First-principles data

* non-crystalline SiO2 of normal mass density from a bond-switching simulation, one N2 molecule, lowest-energy interstitial site of one cell, centre 2.82 Å from the nearest pristine host atom, shortest contact with the host N···O 2.89 Å, static configuration: r2SCAN+rVV10 (remark: the glass is a bond-switching model) net molecular charge (Bader) -0.01 e, guest molecule bond length 1.111 Å, displacement of the most displaced atom of the amorphous host 0.09 Å, strain energy stored in the glass 0.02 eV
* amorphous Si2N2O, one triplet O2 molecule, at one cell's bottleneck, centred 1.92 Å from the nearest atom of the undisturbed glass, closest contact O to Si 1.99 Å, at the transition state: r2SCAN+rVV10 (remark: a learned potential made the glass; the search can miss sites where the gas takes an electron or reacts; for the intact gas, which may also react with the glass; the gas reacts beyond the saddle; the gas is partly an ion, which semilocal DFT favours; some of the gas's spin passes to the glass) net molecular charge (Bader) -0.49 e, on-molecule spin as a fraction of the free-molecule spin (S/S_free) 0.74, guest molecule bond length 1.292 Å, displacement of the most displaced atom of the amorphous host 0.29 Å, strain energy stored in the glass 0.94 eV
* amorphous SiO2 (OH/Si = 1/6, modeled as Si36O75H6), one N2 molecule, lowest-energy interstitial site of one cell, centre 3.23 Å from the nearest pristine host atom, shortest contact with the host N···O 3.16 Å, static configuration: r2SCAN+rVV10 (remark: the glass is a bond-switching model) net molecular charge (Bader) -0.01 e, guest molecule bond length 1.112 Å, displacement of the most displaced atom of the amorphous host 0.05 Å, strain energy stored in the glass 0.00 eV
* hydrogenated amorphous silicon carbon nitride (SiCN:H) with 39 at.% H (model composition Si36N22C28H54), one NO molecule, lowest-energy interstitial site of one cell, centre 2.31 Å from the nearest pristine host atom, shortest contact with the host N···H 2.27 Å, static configuration: r2SCAN+rVV10 (remark: the glass is a bond-switching model; the search can miss sites where the gas takes an electron or reacts) net molecular charge (Bader) -0.07 e, on-molecule spin as a fraction of the free-molecule spin (S/S_free) 0.97, guest molecule bond length 1.171 Å, displacement of the most displaced atom of the amorphous host 0.13 Å, strain energy stored in the glass 0.02 eV
* organosilicate glass (SiCOH) with one methyl group to each Si (modelled as Si22C22O33H66), one HF molecule, at one cell's bottleneck, centred 1.89 Å from the nearest atom of the undisturbed glass, closest contact H to H 2.02 Å, at the transition state: r2SCAN+rVV10 (remark: the glass is a bond-switching model; a lower path may be missing; the top is approximate, as no saddle converged) net molecular charge (Bader) -0.02 e, guest molecule bond length 0.935 Å, displacement of the most displaced atom of the amorphous host 0.61 Å, strain energy stored in the glass 0.09 eV
* non-crystalline HfSiO4, one H2O molecule, lowest-energy interstitial site of one cell, centre 2.46 Å from the nearest pristine host atom, shortest contact with the host H···O 1.72 Å, static configuration: r2SCAN+rVV10 (remark: a learned potential made the glass; for the intact gas, which may also react with the glass) net molecular charge (Bader) 0.03 e, maximum intramolecular bond distance 1.003 Å, displacement of the most displaced atom of the amorphous host 0.22 Å, strain energy stored in the glass 0.37 eV
* hydrogen-containing amorphous carbon (36 at.% H, cell formula C96H54), one HF molecule, lowest-energy interstitial site of one cell, centre 2.6 Å from the nearest pristine host atom, shortest contact with the host H···C 1.90 Å, static configuration: r2SCAN+rVV10 (remark: the glass is a bond-switching model) net molecular charge (Bader) -0.08 e, guest molecule bond length 0.962 Å, displacement of the most displaced atom of the amorphous host 0.07 Å, strain energy stored in the glass 0.02 eV
* hydrogenated amorphous silicon carbon nitride (SiCN:H) with 21 at.% H (model composition Si46N32C26H28), one CH4 molecule, TS, bottleneck of a single cell, ring of 10 Si + 4 C + 6 N, center 1.18 Å from nearest unperturbed host atom, min. contact H–H 1.65 Å: r2SCAN+rVV10 (remark: the glass is a bond-switching model; for the intact gas, which may also react with the glass) net molecular charge (Bader) -0.01 e, maximum intramolecular bond distance 1.088 Å, displacement of the most displaced atom of the amorphous host 1.26 Å, strain energy stored in the glass 1.36 eV
* amorphous SiOCN containing 11 atomic percent hydrogen (modeled as Si40O40N18C10H14), one Cl2 molecule, lowest-energy interstitial site of one cell, centre 3.25 Å from the nearest pristine host atom, shortest contact with the host Cl···H 2.90 Å, static configuration: r2SCAN+rVV10 (remark: the glass is a bond-switching model; for the intact gas, which may also react with the glass) net molecular charge (Bader) 0.01 e, guest molecule bond length 1.978 Å, displacement of the most displaced atom of the amorphous host 0.06 Å, strain energy stored in the glass 0.01 eV
* hydrogenated amorphous silicon carbide (SiC:H) with 42% H (modelled as Si40C44H60), one HCl molecule, at one cell's lowest site, centred 2.44 Å from the nearest atom of the undisturbed glass, closest contact H to H 1.39 Å, at rest: r2SCAN+rVV10 (remark: the glass is a bond-switching model; for the intact gas, which may also react with the glass) net molecular charge (Bader) -0.06 e, guest molecule bond length 1.312 Å, displacement of the most displaced atom of the amorphous host 0.12 Å, strain energy stored in the glass 0.04 eV
* fluorosilicate glass (SiOF) with 7% F (modelled as Si36F8O68), one triplet O2 molecule, at one cell's bottleneck, in a ring of 9 Si and 9 O atoms, centred 1.72 Å from the nearest atom of the undisturbed glass, closest contact O to F 2.45 Å, at the transition state: r2SCAN+rVV10 (remark: the glass is a bond-switching model; the search can miss sites where the gas takes an electron or reacts) net molecular charge (Bader) -0.03 e, on-molecule spin as a fraction of the free-molecule spin (S/S_free) 0.98, guest molecule bond length 1.225 Å, displacement of the most displaced atom of the amorphous host 0.81 Å, strain energy stored in the glass 0.54 eV
* amorphous Si42C10O64 cell representing H-free SiOC with 9 at.% C, one N2 molecule, transition state at the bottleneck of one cell, in a ring of 12 Si, 1 C and 11 O atoms, centered 2.82 Å from the nearest atom of the unperturbed glass, shortest contact N–O 2.90 Å: r2SCAN+rVV10 (remark: the glass is a bond-switching model; for the intact gas, which may also react with the glass; the top is approximate, as no saddle converged) net molecular charge (Bader) 0.00 e, guest molecule bond length 1.112 Å, displacement of the most displaced atom of the amorphous host 0.07 Å, strain energy stored in the glass 0.01 eV
* OSG network (SiCOH) of composition Si27C18O45H54 with 1.5 silicon atoms per CH3 group, one H2O molecule, lowest-energy interstitial site of one cell, centre 2.63 Å from the nearest pristine host atom, shortest contact with the host H···O 2.05 Å, static configuration: r2SCAN+rVV10 (remark: the glass is a bond-switching model) net molecular charge (Bader) -0.01 e, maximum intramolecular bond distance 0.971 Å, displacement of the most displaced atom of the amorphous host 0.36 Å, strain energy stored in the glass 0.03 eV
* carbon-bridged OSG (SiCOH) with bridging CH2:O = 1:3 (model Si32C16O48H32), one CO2 molecule, at one cell's bottleneck, in a ring of 8 Si, 2 C and 6 O atoms, centred 2.06 Å from the nearest atom of the undisturbed glass, closest contact C to H 2.25 Å, at the transition state: r2SCAN+rVV10 (remark: the glass is a bond-switching model) net molecular charge (Bader) -0.04 e, maximum intramolecular bond distance 1.172 Å, displacement of the most displaced atom of the amorphous host 0.49 Å, strain energy stored in the glass 0.30 eV
* borophosphosilicate glass with three B and two P to 14 Si (modelled as Si28B6P4O75), one HCl molecule, at one cell's bottleneck, in a ring of 5 Si, 1 B, 1 P and 7 O atoms, centred 2.22 Å from the nearest atom of the undisturbed glass, closest contact H to O 2.19 Å, at the transition state: r2SCAN+rVV10 (remark: the glass is a bond-switching model; for the intact gas, which may also react with the glass) net molecular charge (Bader) 0.03 e, guest molecule bond length 1.287 Å, displacement of the most displaced atom of the amorphous host 0.57 Å, strain energy stored in the glass 0.54 eV
* PSG with a 1:8 P:Si atomic ratio (modeled as Si32P4O74), one CO molecule, at the transition state in the bottleneck of one cell, centered 2.21 Å from the nearest atom of the unperturbed glass, shortest contact O···O 2.53 Å: r2SCAN+rVV10 (remark: the glass is a bond-switching model) net molecular charge (Bader) -0.01 e, guest molecule bond length 1.137 Å, displacement of the most displaced atom of the amorphous host 0.44 Å, strain energy stored in the glass 0.33 eV
* non-crystalline Si4O5N2, one CO2 molecule, transition state at the bottleneck of one cell, in a ring of 8 Si, 4 N and 4 O atoms, centered 1.93 Å from the nearest atom of the unperturbed glass, shortest contact C–O 2.29 Å: r2SCAN+rVV10 (remark: a learned potential made the glass; for the intact gas, which may also react with the glass) net molecular charge (Bader) -0.05 e, maximum intramolecular bond distance 1.168 Å, displacement of the most displaced atom of the amorphous host 0.57 Å, strain energy stored in the glass 1.19 eV
* OSG (SiCOH) with one methyl group per three Si atoms (modeled as Si30C10O55H30), one HCl molecule, TS geometry at one supercell's bottleneck, ringed by 13 Si and 13 O atoms and centred 1.07 Å from the nearest atom of the empty host, with a closest H–O contact of 1.76 Å: r2SCAN+rVV10 (remark: the glass is a bond-switching model; one of the path's saddles is unconfirmed, so the barrier may be too low; the top is approximate, as no saddle converged) net molecular charge (Bader) -0.02 e, guest molecule bond length 1.303 Å, displacement of the most displaced atom of the amorphous host 1.83 Å, strain energy stored in the glass 0.59 eV
* amorphous Si:H at 10 at.% H concentration (cell composition H12Si108), one NH3 molecule, energetically preferred site in one glass model, centered 2.64 Å from the nearest atom of the unperturbed network, closest approach H–H at 1.87 Å, guest at rest: r2SCAN+rVV10 (remark: a learned potential made the glass; bonds of the glass change; counted from a lower form of the glass) net molecular charge (Bader) -0.01 e, maximum intramolecular bond distance 1.032 Å, displacement of the most displaced atom of the amorphous host 3.04 Å, strain energy stored in the glass 0.64 eV
* non-crystalline Ta2O5, one H2O molecule, TS geometry at one supercell's bottleneck, ringed by 5 Ta and 5 O atoms and centred 1.7 Å from the nearest atom of the empty host, with a closest H–O contact of 1.77 Å: r2SCAN+rVV10 (remark: a learned potential made the glass; for the intact gas, which may also react with the glass; a lower path may be missing) net molecular charge (Bader) 0.02 e, maximum intramolecular bond distance 0.983 Å, displacement of the most displaced atom of the amorphous host 0.71 Å, strain energy stored in the glass 1.41 eV
* non-crystalline GeS2, one H2 molecule, TS geometry at one supercell's bottleneck, ringed by 9 Ge and 9 S atoms and centred 2.64 Å from the nearest atom of the empty host, with a closest H–S contact of 2.81 Å: r2SCAN+rVV10 (remark: a learned potential made the glass; one of the path's saddles is unconfirmed, so the barrier may be too low) net molecular charge (Bader) -0.01 e, guest molecule bond length 0.742 Å, displacement of the most displaced atom of the amorphous host 0.27 Å, strain energy stored in the glass 0.06 eV
* amorphous hydrogenated silicon nitride (SiN:H) with 20 atomic percent hydrogen (simulation cell Si44N62H26), one NO molecule, at one cell's bottleneck, in a ring of 8 Si and 8 N atoms, centred 1.18 Å from the nearest atom of the undisturbed glass, closest contact N to N 1.94 Å, at the transition state: r2SCAN+rVV10 (remark: the glass is a bond-switching model; the search can miss sites where the gas takes an electron or reacts; for the intact gas, which may also react with the glass; the gas is partly an ion, which semilocal DFT favours) net molecular charge (Bader) -0.35 e, on-molecule spin as a fraction of the free-molecule spin (S/S_free) 0.94, guest molecule bond length 1.202 Å, displacement of the most displaced atom of the amorphous host 1.09 Å, strain energy stored in the glass 0.57 eV